nickel silicide (NiSi) [Pnma], C_Ni–H_i pair (with C off-center), MnP-type structure, 96-site supercell, separation 2.71 Å, 1 shared host neighbour, C with 4 Si and 1 Ni neighbours, H with 3 Ni and 2 Si neighbours | r2SCAN meta-GGA | shortest H-Ni interatomic distance 1.67 angstrom
hydrogen interstitial defect in a-In-Hf-O, In/Hf = 5/1, N = 155 atoms, sample 4, E_F − E_CBM = 0, with respect to ½H2 | HSE06 (relaxed in HSE06) (remark: a learned potential made the glass; not checked against measurements) | minimum formation energy among the sites for charge +1 -1.17 eV | ΔE_f(q = -1) at the lowest-energy site, with q = -1 limited to the hydride 0.71 eV
gas-phase formation of BBr2PH2 and HBr from BBr3 and PH3 by protonolysis | ωB97M-V//ωB97X-D3(BJ) | Δ_rH(298 K) 46.2 kJ/mol | ΔG_rxn (100 °C, 1 bar) 43.0 kJ/mol | ΔG_rxn (200 °C, 1 bar) 41.9 kJ/mol | ΔG_rxn (300 °C, 1 bar) 40.7 kJ/mol | ΔG_rxn (400 °C, 1 bar) 39.3 kJ/mol
monoclinic ZrO2 [P2_1/c], N_O-Ga_Zr, global-minimum configuration found for each charge state | DD-r2SCAN (remark: not checked against measurements) | V_rel (q = +4, E_F = VBM) 4.7 Å3 | relaxation volume at charge +4, Fermi level at the bottom of the conduction band 5.9 Å3 | dE_f/dε_∥ ((001) biaxial strain, tension positive, charge state +4, E_F = E_VBM) -57 meV/% | strain coefficient of the formation energy for uniaxial stress along [100], tension positive, charge state q = +4, E_F = VBM 78 meV/%
gallium zinc oxide (amorphous, 1 Ga per 5 Zn), Ga atom (bonded to 4 O; 2.61 Å from the defect) at an O vacancy (charge +2; the missing O was bonded to 1 Ga and 3 Zn; nearest metals Zn at 2.0 Å, Zn at 2.4 Å, Zn at 2.6 Å, Ga at 2.6 Å and Zn at 3.0 Å) | r2SCAN meta-GGA (remark: such values missed their lab check; a learned potential made the glass) | quadrupole interaction constant C_Q of the ⁷¹Ga nucleus 25.4 MHz | EFG asymmetry parameter η 0.22
bare GaN(10-10), band of the antisymmetric deformation of CH3 bonded to N (the higher in wavenumber of 2 such; 2 modes per cell) at the reacting site after the step SiMe3(NMe2) → SiMe3* + NMe2*, 1.0 nm² cell | rev-vdW-DF2 (remark: not checked against measurements; the product may have lower forms) | infrared band strength per cell for out-of-plane polarisation 0.4 km/mol
TiSi2(001) (Strukturbericht C54, clean surface), surface Si atom (bonded to Si and 2 Ti, and to O and C of the adsorbate; 0.2 Å below the adsorbate-free surface's top heavy atom) beside reacted Mo(CO)6 (split into C6MoO5 (on Si and Ti) and O (on Si and Ti)), adsorption density 0.64 nm⁻² | RPBE ΔSCF on r2SCAN+rVV10 geometries (remark: its lab check passed, but had no case like this; the thin slab distorts; the surface is metastable, as it has a lower form; other products may be lower) | Si 2p3/2 core-level binding energy (CLBE, Fermi-level reference, aligned to one measured peak) 100.12 eV | XPS chemical shift of Si 2p3/2 from the substrate component 1.04 eV
zinc sulfide (ZnS) [F-43m], tensile loading in the [110] direction, uniaxial stress state | r2SCAN meta-GGA | transverse strain along [001] at 15% tensile strain -10.4 % | transverse strain along [001] at 17.5% tensile strain -12.4 % | transverse strain along [001] at 20% tensile strain -14.3 % | transverse strain along [001] at 22.5% tensile strain -16.4 % | transverse strain along [001] at 25% tensile strain -18.3 % | transverse strain along [001] at 27.5% tensile strain -20.2 %
nickel silicide (NiSi2) [Fm-3m], Li impurity, chemical potentials bounded by the elemental phases or spontaneous vacancy formation, competing compounds not considered | optB86b-vdW on r2SCAN geometries (remark: not checked against measurements) | activation energy for interstitial diffusion at equilibrium under Ni-rich conditions, referenced to the most stable site 4.12 eV | activation energy for interstitial diffusion at equilibrium under Si-rich conditions, referenced to the most stable site 3.63 eV
indium gallium oxide (amorphous, 1 In per 1 Ga), O atom (bonded to 3 In; 2.76 Å from the defect) at interstitial H (charge -1; as a hydroxyl; nearest metals Ga at 2.3 Å, In at 2.6 Å, In at 2.7 Å, Ga at 2.7 Å and Ga at 2.7 Å) | r2SCAN meta-GGA (remark: not checked against measurements; a learned potential made the glass; metals trap two of the electrons, and in HSE06 such forms are almost never as stable as charge +1; includes a lasting rearrangement of the glass; without the cell's charged background, about 0.2 eV higher per unit of positive charge; with the core hole its sign may differ) | initial-state O 1s binding energy relative to the average for oxygen in the defect-free film -0.34 eV | O 1s BE shift (initial state only, same atom, defective minus pristine) 0.06 eV
Cl/Si(111), coverage 11.7 Cl nm⁻², adsorbed on the clean 2×2 adatom/rest-atom reconstruction, removal of one surface atom as SiCl2(g), A = 1.53 nm² per surface cell | r2SCAN+rVV10 (remark: not checked against measurements; a rebuilt layer, which a real surface needn't reach; an upper bound) | energy of removal at the most favourable site found, using surface ligands where any are needed 1.01 eV
HfSiO4 [I4_1/amd], N_O-N_O, charge +1, spin 1/2, about C1 symmetry, nucleus: N with 1 N at 1.37 Å, 1 Si at 1.78 Å and 1 Hf at 2.14 Å, part of the defect and with the most spin | DD-PBE0 on HSE06 geometries (remark: a lower, rearranged state exists) | isotropic part of the nitrogen-14 hyperfine tensor 28.9 MHz | ¹⁴N anisotropic hyperfine constant b (A∥ = a + 2b) 31.5 MHz | e²Qq/h (¹⁴N) -4.27 MHz | Voronoi atomic spin population ρ 0.613 electrons
initially clean Rh(100) after adsorption of 7.0 S atoms per nm², A = 1.15 nm² per surface cell | r2SCAN+rVV10 (remark: its electronic state is in doubt; r2SCAN+rVV10's magnetism here may be an artefact) | mean net atomic charge (Bader) before modification, surface Rh that gains 2 added S neighbors -0.04 e | mean QTAIM (Bader) atomic charge of surface Rh in the modified surface, 2 added S attached 0.15 e | average initial length of the Rh–Rh back bonds left unbroken by the modification, for surface Rh atoms that bond to 2 added S 2.650 angstrom | mean bond distance from surface Rh carrying 2 added S to its back-bonded Rh neighbors, intact bonds, after modification 2.693 angstrom
reactant complex of the gas-phase abstraction Cu(acac)2 + O → Cu(CH3C(O)CHC(CH2)O)(acac) + OH, quartet; acac: acetylacetonate | ωB97X-D3(BJ) | entropy change from the isolated reactants at 298 K and 1 bar -95.9 J/(mol K) | net Hirshfeld charge on the first reactant moiety 0.02 e | α minus β electron population on the first reactant's atoms 1.06
SiH3SiHSiH3 adsorbed on Ni-terminated δ-Ni2Si(100) (axes b < a < c) precovered with 13.4 Si per nm², 1.05 nm² cell | r2SCAN+rVV10//rev-vdW-DF2 (remark: the same calculation in rev-vdW-DF2 missed its lab check on clean surfaces; the surface itself rearranges; a bond is so stretched that an adsorbate may be little more than its pieces; an adsorbed state may be short-lived; the clean surface was searched harder than the layer) | E_ads − E_ads(clean surface), positive if weaker 2.99 eV
free monolayer of h-BN, recoil ejection of B from the surface, kick along the outward normal to the B atom, which has 3 B-N bonds to the surface and is outermost, 4.06 nm² cell at 0 K | HSE06 on r2SCAN geometries (remark: not checked against measurements) | unrelaxed removal energy of neutral B (all atoms fixed) 17.37 eV
ferroelectric orthorhombic HfO2, N_O-N_O, global-minimum configuration found for each charge state | DD-r2SCAN (remark: the spin is unsure; a doubtful electronic state; not checked against measurements) | lowest principal value of the elastic dipole tensor for q = +2, E_F = E_VBM (positive = expansive) 4.4 eV | median eigenvalue of P_ij for q = +2 and E_F = E_v (positive = lattice expansion) 8.8 eV | highest principal component of the elastic dipole tensor, P_max (charge state +2, Fermi level at the valence band maximum, positive for expansion of the host) 17.5 eV
amorphous In-Ga oxide (In:Ga = 1:5), O atom (bonded to 3 Ga; 2.70 Å from the defect) at an O vacancy holding one H (charge -1; as H on metal; the missing O was bonded to 3 Ga; nearest metals Ga at 1.9 Å, Ga at 2.1 Å, Ga at 2.2 Å, Ga at 3.2 Å and Ga at 3.3 Å) | HSE06 on r2SCAN geometries (remark: such values missed their lab check; a learned potential made the glass; metals trap two of the electrons, and in HSE06 such forms are almost never as stable as charge +1) | ¹⁷O C_Q 5.33 MHz
β-phase Ga2O3 (C2/m) at a doping level of 3.2×10²¹ cm⁻³ (V substituting for 8.33% of the Ga atoms), periodic neutral impurity centers, 6 O in the first coordination shell, pristine r2SCAN lattice vectors, non-SOC calculation | HSE06 on r2SCAN geometries (remark: not checked against measurements) | band centre of the lowest spin-minority V d band within the conduction band, measured from the valence band maximum 6.26 eV | lowest minority-spin conduction-band V d level, bottom relative to E_VBM 5.98 eV | top of the lowest spin-minority V d-derived band in the CB, measured from the VBM 6.39 eV | filling fraction of the lowest-lying minority-spin V d state in the conduction band 0.0 % | share on V of the lowest minority-spin V d level in the conduction band 77 %
ordered Hf0.5Zr0.5O2 [Cmmm], Pt_Zr | r2SCAN meta-GGA | QTAIM charge of the Pt atom with the defect in the +2 charge state 1.99 e | QTAIM charge of the Pt atom with the defect in the +1 charge state 1.86 e | QTAIM charge of the Pt atom with the defect in the 0 charge state 1.69 e | QTAIM charge of the Pt atom with the defect in the -1 charge state 1.38 e | QTAIM charge of the Pt atom with the defect in the -4 charge state 0.00 e
indium zinc oxide (amorphous, 1 In per 1 Zn), O atom (of a hydroxyl; neighbours Zn at 2.13 Å (which has 4 O), In at 2.24 Å (6 O), In at 2.40 Å (5 O); H at 0.990 Å; 0.99 Å from the defect) at interstitial H (charge +1; as a hydroxyl; nearest metals Zn at 2.2 Å, In at 2.6 Å, In at 2.7 Å, In at 2.7 Å and In at 2.9 Å) | LAK with a full core hole on r2SCAN geometries (remark: such values missed their lab check; a learned potential made the glass) | O K-edge absorption onset shift relative to the same atom without the defect 1.83 eV | defect-induced shift of the same atom's O K-edge absorption centroid 0.83 eV
ZrO2 + 6.25 at.% Lu (cation basis), orthorhombic Pbca, antipolar, with 1.56% of O sites empty to balance the dopant charge, in-plane cell vectors of the polar phase's (111) plane scaled by -2% biaxial strain, own orientation of lowest energy, one special quasi-random Zr30Lu2O63 cell | r2SCAN+rVV10 | V per cation 33.19 Å3 | (σ_xx + σ_yy)/2 with z along the plane normal, tensile positive -7.6 GPa
hydroxylated hexagonal La2O3(0001) (10.0 OH nm⁻²), reaction O-H* + La(iPrCp)3 → O-La(iPrCp)2* + iPrCpH (first ligand exchange), lateral cell area of 1.20 nm² | rev-vdW-DF2//r2SCAN+rVV10 (remark: not checked against measurements) | pre-reaction adsorption energy, negative when bound -1.80 eV | reaction energy after desorption of the gaseous product, relative to the separated reactants -0.86 eV | reaction energy ΔE, separated reactants → separated products, at the most favorable site found -1.17 eV | reaction energy ΔE, separated reactants → adsorbed products (before desorption) -1.44 eV | desorption energy of the gas-phase product 0.58 eV
Al substituting for Mo at the coincidence interface of tetragonal MoSi2(110) with Ti-terminated TiN(111), substituting on the most compressed Mo site, one solute atom per 0.71 nm², matched at 4:9 surface cells, rotated by 0.1°, TiN strained by 0.9% and 0.6% | r2SCAN meta-GGA (remark: not checked against measurements; an idealized interface, with no sites tried inside the TiN) | solute segregation energy, referenced to a substitutional site in bulk MoSi2 (negative values favour segregation) -0.08 eV
Mg_3 cluster on the clean AlN(10-10) surface, most stable isomer lying flat on the surface | r2SCAN+rVV10 | d_min(Mg-Mg) in the cluster 3.14 angstrom | shortest interatomic distance to N in the surface 2.06 angstrom | net Bader charge of the cluster 2.14 e | net spin magnetisation of the cluster by Hirshfeld partitioning 0.0 μB | binding energy of the cluster to the surface, relative to the free cluster in the same frozen geometry (positive if bound) 4.51 eV
Ti [P6_3/mmc], suspended (10-11)-oriented film, 0.67 nm in thickness,, 6 atomic layers, both surfaces Ti-terminated and cleaved 0.37 Å above the next layer, T = 300 K, transport along [11-2-3] | RPBE on rescaled r2SCAN geometries (remark: not checked against measurements; functionals differ widely on its moments) | ballistic-limit G/W (chemical potential shift Δμ = -0.2 eV) 2.47 G₀/nm | ballistic-limit G/W (chemical potential shift Δμ = -0.1 eV) 2.58 G₀/nm | ballistic-limit G/W (chemical potential shift Δμ = +0.1 eV) 2.16 G₀/nm | ballistic-limit G/W (chemical potential shift Δμ = +0.2 eV) 2.68 G₀/nm
SiO2(0001) (α-quartz, 9.7 geminal silanols/nm²), S atom (bonded to O of the surface; accepting an H bond from O) of adsorbed atomic S, adsorption density 0.70 nm⁻² | PBEsol ΔSCF on r2SCAN+rVV10 geometries (remark: not checked against measurements; at best metastable, as a reacted form is lower) | E_B(S 2p3/2) − E_B(S 2p3/2 of S bonded to 2 H in gas-phase H2S) -2.12 eV
vanadium silicide (VSi2) [P6_222], Br at a vacancy trap on the V sublattice, Br coordinated by 4 V and 8 Si, one Si displaced from its lattice site onto the V sublattice | PBEsol on rescaled r2SCAN geometries (remark: not checked against measurements; the lowest interstitial has a host atom off its site, which may take a high barrier to reach; in the undisturbed crystal it would dissolve less, bind to vacancies much more strongly and perhaps move faster) | interstitial Br–vacancy binding energy without zero-point correction (positive = attractive) 4.22 eV | trapping energy of interstitial bromine at the vacancy (positive if trapping is favourable, including r2SCAN zero-point energy) 4.22 eV
Si-topped Ge(001)-2×1 under H coverage, reaction H* + H* → H2(g) (recombinative desorption) at neighbouring atoms of two dimers in one row (Si-H and Si-H), lateral cell area of 2.56 nm² | rev-vdW-DF2//r2SCAN+rVV10 (remark: r2SCAN+rVV10 missed its lab check on barriers) | activation energy 2.06 eV | backward barrier from the adsorbed products -0.05 eV | E_a,overall incl. desorption (largest energy increase from any state to a later one) 2.17 eV
Co [Fm-3m], Br_i, ferromagnetic, a further low-energy configuration, Br takes over an Co site and displaces the original Co atom, Br surrounded by 9 Co, host Co pushed off the lattice sites, 0.48 Å from the nearest ideal Co position | RPBE (remark: not checked against measurements; the small cell strains the interstitial, raising its energy) | relative energy above the RPBE most stable site (Br next to 6 Co, host Co displaced off the lattice sites), without zero-point energy 0.10 eV
O vacancy decorated with NH near the interface of amorphous HfO2 on amorphous InGaZn4O7, 0.6 angstroms inside the InGaZn4O7 (amorphous) from interface 1 | r2SCAN meta-GGA (remark: one site in one model; the glass itself may hold the carrier; the passivant doesn't stay bonded at the defect; includes a wider rearrangement of the stack; an unsure charge correction; its depth differs with its charge; the same calculation in HSE06 missed its lab check) | thermodynamic charge-state transition energy (+6/0) measured from the valence band top of amorphous InGaZn4O7 0.86 eV
amorphous In-Ga-Zn oxide (In:Ga:Zn = 2:3:1), Zn atom (neighbours O at 1.89, 1.95, 1.98 and 2.30 Å; nearest metal Ga at 3.00 Å), defect-free, quenched sample 5 | r2SCAN meta-GGA (remark: not checked against measurements; a learned potential made the glass) | initial-state Zn 1s binding energy relative to the average for zinc in the defect-free film -0.14 eV